Computed values

(CH3)2NNH2 adsorbed on Mo(110) precovered with 5.3 I per nm², 1.12 nm² cell / rev-vdW-DF2 / shortest bond from adsorbate N to surface Mo 2.35 Å / longest C-N bond length within the adsorbate 1.46 Å / N-N bond length within the adsorbate 1.45 Å
wet-chemical Ge-Si bond oxidation in SiGe (Ge(OH)3-SiH3 cluster) by aqueous H2O2 containing HCl, 3 further explicit waters, etchant at 1 mol/L, its parts already together, multistep oxidation / PBE0-D3(BJ)/SMD//B3LYP-D4 (remark: this method missed its lab check; ωB97M-V's barriers for Ge and SiGe are far above those from measured etch rates) / Gibbs energy barrier at 25 °C (largest rise from the reactants or any minimum reached first, even off the path) 74.5 kJ/mol / log10 of the Eyring rate per bond in s⁻¹ (25 °C, 1 mol/L of preassociated etchant) -0.3
amorphous silicon oxycarbide with 9% C and no H (modelled as Si42C10O64), reaction Si-O + H2S → Si-SH + H-O of one molecule with one Si-O bond, at one 1.68 Å bond picked for a low transition state, with the attacked Si bonded to 3 O and 1 C, and the leaving O to 2 Si at an angle of 125° to the bond / r²SCAN+rVV10 (remark: this method missed its lab check on reaction energies; the glass is a bond-switching model) / reaction energy (from the free gas and the empty glass, negative if favourable) -0.77 eV
hydroxylated (0001) surface of α-quartz SiO2 with 9.7 geminal Si-OH groups per nm², etch step (*O)SiF3 + H(g) → *O• + SiHF3(g) (H• breaking the last Si-O back bond, from the Si side; once the site has reacted with 1 HF), 1.44 nm² cell / r²SCAN+rVV10 / highest occupied level of the slab (after the step, with any gaseous product gone, relative to vacuum) -8.11 eV / lowest unoccupied level of the slab (after the step, with any gaseous product gone, relative to vacuum) -6.50 eV / change in the cell's outward dipole (after the step, with any gaseous product gone, from the surface before the step) 0.06 e Å
the gas-phase ligand exchange Co(tmeda)Cl2 + SiH2Cl2 → CoH(tmeda)Cl + SiHCl3, tmeda: tetramethylethylenediamine / transition-state theory with Eckart tunneling on PBE0-D3(BJ)//ωB97X-D3(BJ) (remark: not checked against measurements) / log10 of the rate constant in cm³ molecule⁻¹ s⁻¹ (100 °C, high-pressure limit) -24.9 / log10 of the rate constant in cm³ molecule⁻¹ s⁻¹ (200 °C, high-pressure limit) -23.1 / log10 of the rate constant in cm³ molecule⁻¹ s⁻¹ (300 °C, high-pressure limit) -21.9 / log10 of the rate constant in cm³ molecule⁻¹ s⁻¹ (400 °C, high-pressure limit) -21.0
O-exchanged, initially bare NbN(100) (2.6 N nm⁻² replaced), 0.78 nm² cell / r²SCAN+rVV10 (remark: a rebuilt layer, which a real surface needn't reach) / mean Bader charge before the modification (surface Nb bonded to 1 O of the added atoms) 1.76 e / mean Bader charge after the modification (surface Nb bonded to 1 O of the added atoms) 1.59 e / mean length of the intact back bonds to N before the modification (surface Nb bonded to 1 O of the added atoms) 2.202 Å / mean length of the intact back bonds to N after the modification (surface Nb bonded to 1 O of the added atoms) 2.170 Å
hydrogenated a-SiC containing 42 atom % H (Si40C44H60 supercell), reaction Si-Si + H2S → Si-SH + H-Si of one molecule with one Si-Si bond, at one 2.47 Å bond picked as typical, with the attacked Si bonded to 3 C and 1 Si, and the leaving Si to 3 C and 1 Si at angles of 101°, 110° and 119° to the bond / r²SCAN+rVV10 (remark: barely checked against measurements; the glass is a bond-switching model; probably about 0.2 eV too low, to judge by coupled cluster on molecules) / transition-state energy (relative to the free gas and the empty glass) 2.66 eV / activation barrier (from the molecule's lowest state beside the bond) 0.58 eV
single Pt adatom at a close-packed step of Ir(100) / transition-state theory on PBEsol with r²SCAN+rVV10's prefactor (remark: the same calculation in r2SCAN+rVV10 missed its lab check on barriers; the prefactor is assumed, and may be tenfold off) / rate per path of descending the step by exchange (25 °C) 5.1e-17 s⁻¹ / rate per path of descending the step by exchange (100 °C) 2.9e-11 s⁻¹ / rate per path of descending the step by exchange (250 °C) 0.00010 s⁻¹ / rate per path of descending the step by exchange (400 °C) 0.43 s⁻¹
amorphous Ga-Zn-O with Ga:Zn = 1:2, O atom (bonded to 1 Ga and 2 Zn; 2.14 Å from the defect) at an O vacancy with one H 4.0 Å away (charge -1; as H on metal; the missing O was bonded to 1 Ga and 2 Zn; the metals nearest to the vacant site are Zn at 1.4 Å, Zn at 1.7 Å, Ga at 2.1 Å, Ga at 3.1 Å and Zn at 3.2 Å) / HSE06 on r²SCAN geometries (remark: such values missed their lab check; a learned potential made the glass; metals trap two of the electrons, and in HSE06 such forms are almost never as stable as charge +1) / quadrupole coupling C_Q of ¹⁷O 5.43 MHz
bare wurtzite ZnO(10-10), ordered monolayer of the phosphonic acid C12H27O3P (R-PO(OH)2 → RPO3H* + H*, R = dodecyl, H* on a surface anion) / BEEF-vdW on rev-vdW-DF2 geometries (remark: not checked against measurements; a small difference, which magnifies errors; at one density or more, a proton has passed between the heads, so the equation gives their average form) / reaction energy per added molecule (on going from 2.98 to 3.98 per nm², negative if favourable) -1.9 eV
monoclinic gallium oxide, vanadium incorporated on the Ga sublattice, charge 0, spin 1, on the Ga site with 6 O at a mean 2.00 Å, about Cs symmetry, nucleus: Ga with 6 O at 1.94 to 2.08 Å, 3.05 Å from the atom with the most spin, mean of 2 alike / DFT-HSE06 (remark: the isotropic part lacks core polarization) / isotropic ⁶⁹Ga hyperfine coupling a 42.4 MHz / axial ⁶⁹Ga hyperfine coupling b (A∥ = a + 2b) 0.99 MHz
amorphous Zr2Al2O7 network, one Ar atom, at one cell's bottleneck, in a ring of 4 Al, 1 Zr and 5 O atoms, centred 2.17 Å from the nearest atom of the undisturbed glass, closest contact Ar to O 2.39 Å / rev-vdW-DF2 on r²SCAN+rVV10 geometries (remark: not checked against measurements; a learned potential made the glass; bonds of the glass change; a lower path may be missing) / barrier to permeation (highest point of the easiest path through the glass, relative to the free gas) 5.31 eV / barrier to diffusion (highest point of the easiest path through the glass, relative to the lowest site) 4.07 eV